With r2SCAN+D3(BJ), we obtain for an atomically thin sheet of monoclinic PtS2Cl2 (space group C2/m, #12) (4L) a theoretical band gap E_g of 0.91 eV.

With BEEF-vdW, we obtain for tetragonal Hf2NbGa(1 1 0) surface (space group P4/mmm, #123) (film 4.9 angstroms in thickness) a theoretical band gap E_g of 0.00 eV.

Calculations on tetragonal Co2AgCu(1 0 0) surface (space group I4/mmm, #139) (film 5.3 angstroms in thickness) with HSE yield a theoretical band gap E_g of 0.00 eV.

Calculations on InAlPAs (space group Pmm2) with TASK yield a theoretical band gap E_g of 2.23 eV.

With HSE, we obtain for rhombohedral cesium tribromide(11-20) surface (space group R-3m, #166) (film 6.4 angstroms in thickness) a theoretical band gap E_g of 3.34 eV.

Calculations on monoclinic Ba2Sn3O8(1 1 0) surface (space group C2/m, #12) (film 17.1 angstroms in thickness) with DFT-LDA yield a theoretical band gap E_g of 1.99 eV.

Calculations on an atomically thin sheet of monoclinic MgZnBi (space group C2/m, #12) (1-layer) with DFT-LDA yield a theoretical band gap E_g of 0.00 eV.

With HSE, we obtain for Zn4SiGeSe8 (space group I-4) a theoretical band gap E_g of 1.80 eV.

With HISS, we obtain for orthorhombic Ag2CdSiSe2Te2 (space group Fmm2, #42) a theoretical band gap E_g of 1.22 eV.

Calculations on a (10-10)-oriented slab of Mg3Y3Ir2Au (ca. 13 Å thick, in the ordered crystal's own setting, outermost Y sites occupied by La) with BLYP yield a theoretical band gap E_g of 0.00 eV.

Calculations on a (1 0 0) slab of orthorhombic potassium cuprate(III) (space group Cmcm, #63) (film 4.5 angstroms in thickness) with HSE yield a theoretical band gap E_g of 3.09 eV.

With r²SCAN, we obtain for Rb2ScAgF6 (space group R-3) a theoretical band gap E_g of 3.76 eV.

Calculations on hexagonal Yb5Si3 (space group P6_3/mcm, #193) with HISS yield a theoretical band gap E_g of 0.00 eV.

Calculations on a (010) film of BaZnP (about 12 Å thick (on the ordered crystal's own axes), with Cd for the outermost Zn) with HSE yield a theoretical band gap E_g of 0.59 eV.

With HSE, we obtain for tetragonal V2WSi2(1 0 0) surface (space group P4/mbm, #127) (film 19.3 angstroms in thickness) a theoretical band gap E_g of 0.00 eV.

Calculations on the (100) surface of TiVC (space group I-4m2) (6.2 Å film) with HSE yield a theoretical band gap E_g of 0.00 eV.